PBE run on L1₁-ordered PtCu finished: volume = 14.0 Å³ per atom